First-principles data

At the DFT (r2SCAN) level, a neutral C-site vacancy (V(C)) in hafnium indium carbide MAX phase (P6₃/mmc) shows a change of the net moment by a vacancy of 0.00 μB.

According to r²SCAN+U, a neutral O-site vacancy (V(O)) in double perovskite Ba₂NiMoO₆ (Fm3̄m) has a change of the net moment by a vacancy of 2 μB.

According to r²SCAN+U, a neutral O vacancy in La2MnTiO6 (P21/c) has a change of the net moment by a vacancy of 0.00 μB.

At the DFT (r2SCAN) level, a neutral N-site vacancy (V(N)) in AlZr₇N₈ (Fm3̄m) shows a change of the net moment by a vacancy of 0.00 μB.

According to DFT (r2SCAN), a neutral O-site vacancy (V(O)) in Rb₃CuO₂ (P2₁/c) has a change of the net moment by a vacancy of 0.00 μB.

According to DFT (r2SCAN), a neutral Al-site vacancy (V(Al)) in NaAg₈Al₄ (I4/mmm) has a change of the net moment by a vacancy of 0.00 μB.

At the DFT (r2SCAN) level, a neutral Mn-site vacancy (V(Mn)) in L10 MnPd shows a change of the net moment by a vacancy of 4.94 μB.

According to DFT (r2SCAN), a neutral Fe-site vacancy (V(Fe)) in MnFe₈ (I4/mmm) has a change of the net moment by a vacancy of -2.39 μB.

At the r²SCAN+rVV10 level, a neutral Ag-site vacancy (V(Ag)) in AgHg₂InS₄ (I4̄2m) shows a change of the net moment by a vacancy of 0.00 μB.

At the r²SCAN+U level, a neutral Ni-site vacancy (V(Ni)) in Mg₃Ni₃MnO₈ (C2/m) shows a change of the net moment by a vacancy of 0.00 μB.

According to DFT-PBEsol, a neutral Sc-site vacancy (V(Sc)) in ScHf₆N (C2/c) has a change of the net moment by a vacancy of 0.00 μB.

At the DFT (r2SCAN) level, a neutral Ca-site vacancy (V(Ca)) in CaPd₂In₇ (I4/mmm) shows a change of the net moment by a vacancy of 0.00 μB.

According to DFT (r2SCAN), a neutral Gd vacancy in GdInO3 (Ibca) has a change of the net moment by a vacancy of 6 μB.

At the DFT (r2SCAN) level, a neutral Si vacancy in GeSiS4 (I-4) shows a change of the net moment by a vacancy of 0.00 μB.

According to r²SCAN+U, a neutral O-site vacancy (V(O)) in Pb₄Ti₃TeO₁₃ (R3m) has a change of the net moment by a vacancy of 0.00 μB.

According to DFT (r2SCAN), a neutral O-site vacancy (V(O)) in LaTa₇O₁₉ (lanthanum heptatantalate) (P6̄c2) has a change of the net moment by a vacancy of 0.00 μB.